| compound | system | method | remark | result |
|---|---|---|---|---|
| a-Al$_{2}$O$_{3}$ with a surface OH coverage of 7.2 per nm² | full inhibitor layer of pyridine (bound by pyridine → pyridine*), 1.11 nm² cell, 0.9 molecules per nm² | transition-state theory on optB88-vdW//r2SCAN+rVV10 | r2SCAN+rVV10 missed its lab check on layers' densities and losses; one more molecule would fit; one patch of a glass that a learned potential made; the slab has a lower form | log10[k$_{des}$,mol (s⁻¹)] at 150 °C 1.0; log10[k$_{des}$,mol (s⁻¹)] at 250 °C 4.1; log10[k$_{des}$,mol (s⁻¹)] at 350 °C 6.2; log10[k$_{des}$,mol (s⁻¹)] at 450 °C 7.7 |
| Si(100)-2×1:H, with a single H on every dimer atom | butylphosphonic acid adsorbed, 1.18 nm² cell | transition-state theory on r2SCAN+rVV10 | not checked against measurements | log10[k$_{des}$,mol (s⁻¹)] at 150 °C 11.8 |
| a-TiO$_{2}$ with a surface OH coverage of 4.1 per nm² | H2 adsorbed on a full inhibitor layer of acetic acid (bound by AcOH + OH* → C2H3O2* + H2O; 4.1 per nm²), 1.46 nm² cell | transition-state theory on optB88-vdW//r2SCAN+rVV10 | r2SCAN+rVV10 missed its lab check on layers' densities and losses; one patch of a glass that a learned potential made | log10[k$_{des}$,mol (s⁻¹)] at 150 °C 12.7; log10[k$_{des}$,mol (s⁻¹)] at 250 °C 12.8; log10[k$_{des}$,mol (s⁻¹)] at 350 °C 12.8; log10[k$_{des}$,mol (s⁻¹)] at 450 °C 12.8 |
| hydroxylated monoclinic ZrO2(-111), with 4.5 bridging OH per nm² | tricarbonyl(trimethylenemethane)ruthenium adsorbed on a full inhibitor layer of (dimethylamino)trimethylsilane (bound by SiMe3(NMe2) + H* → SiC3H9* + C2H7N; 3.0 per nm²), 1.33 nm² cell | transition-state theory on HSE06-D3(BJ)//r2SCAN+rVV10 | not checked against measurements; with estimated vibrations | log10[k$_{des}$,mol (s⁻¹)] at 150 °C 12.9 |
| amorphous SiO2 with 4.1 OH per nm² | MoO2Cl2 adsorbed on a full inhibitor layer of dichlorodimethylsilane (bound by SiMe2Cl2 + H* → SiC2H6Cl* + HCl; 2.8 per nm²), 1.45 nm² cell | transition-state theory on optB88-vdW//r2SCAN+rVV10 | not checked against measurements; one patch of a glass that a learned potential made; the slab has a lower form; with estimated vibrations | log10[k$_{des}$,mol (s⁻¹)] at 250 °C 12.4 |
| a-Ta$_{2}$O$_{5}$ with a surface OH coverage of 4.7 per nm² | tricarbonyl(trimethylenemethane)ruthenium adsorbed on a full inhibitor layer of ethanol (bound by EtOH + OH* → C2H5O* + H2O; 4.7 per nm²), less one molecule per cell,, 1.27 nm² cell | transition-state theory on rev-vdW-DF2//r2SCAN+rVV10 | not checked against measurements; one patch of a glass that a learned potential made; the slab has a lower form; with estimated vibrations | log10[k$_{des}$,mol (s⁻¹)] at 150 °C 12.5 |
| a-HfO$_{2}$ with a surface OH coverage of 6.7 per nm² | H2 adsorbed on a full inhibitor layer of butanethiol (bound by BuSH + OH* → C4H9S* + H2O; 3.3 per nm²), 1.19 nm² cell | transition-state theory on rev-vdW-DF2//r2SCAN+rVV10 | r2SCAN+rVV10 missed its lab check on layers' densities and losses; one patch of a glass that a learned potential made | log10[k$_{des}$,mol (s⁻¹)] at 450 °C 13.1 |
| bare W(110) | tetrakis(dimethylamido)hafnium adsorbed on a full inhibitor layer of methanesulfonic acid (bound by MeSO3H → CH3SO3* + ½ H2; 6.1 per nm²), less one molecule per cell,, 1.48 nm² cell | transition-state theory on rev-vdW-DF2//r2SCAN+rVV10 | not checked against measurements; its electronic state is in doubt; with estimated vibrations | log10[k$_{des}$,mol (s⁻¹)] at 150 °C 12.6 |
| amorphous Si3N4 with 4.3 NH2 and 4.3 NH per nm² | tetrakis(dimethylamido)hafnium adsorbed on a full inhibitor layer of acetic acid (bound by AcOH + NH2* → C2H3O2* + NH3; 4.3 per nm²), 1.16 nm² cell | transition-state theory on rev-vdW-DF2//r2SCAN+rVV10 | not checked against measurements; one patch of a glass that a learned potential made; the slab has a lower form; with estimated vibrations | log10[k$_{des}$,mol (s⁻¹)] at 150 °C 12.1 |
| Cu(111) (clean surface) | (cyclopentadienyl)tris(dimethylamido)hafnium adsorbed on a full inhibitor layer of iodoethane (bound by EtI → C2H5* + I*; 2.7 per nm²), 1.48 nm² cell | transition-state theory on rev-vdW-DF2//r2SCAN+rVV10 | not checked against measurements; with estimated vibrations | log10[k$_{des}$,mol (s⁻¹)] at 150 °C 12.1 |
| Mo(110) (clean surface) | MoCl5 adsorbed on a full inhibitor layer of hexafluoroacetylacetone (enol) (bound by Hhfac → C5HO2F6* + ½ H2; 2.6 per nm²), 1.54 nm² cell | transition-state theory on r2SCAN+rVV10 | not checked against measurements; the adsorbed precursor has a lower state, perhaps behind a barrier; with estimated vibrations | log10[k$_{des}$,mol (s⁻¹)] at 250 °C 12.2 |
| Ru(0001) (clean surface) | (cyclopentadienyl)tris(dimethylamido)hafnium adsorbed on a full inhibitor layer of hexafluoroacetylacetone (enol) (bound by Hhfac → C5HO2F6* + ½ H2; 2.5 per nm²), 1.57 nm² cell | transition-state theory on rev-vdW-DF2//r2SCAN+rVV10 | not checked against measurements; with estimated vibrations | log10[k$_{des}$,mol (s⁻¹)] at 150 °C 12.1 |